Calculated properties

- Nb₃CrAl₂B₂ (space group P3m1, #156): DFT-PBEsol heat of formation -0.34 eV per atom
- ordered Cd₀.₅Mg₀.₅Se₀.₈₇₅Te₀.₁₂₅ (space group Pmm2, #25): DFT-PBEsol heat of formation -0.84 eV per atom